Calculated properties

hexagonal Au3Ta (space group No. 187) by EAM (force field) => bulk modulus 147 GPa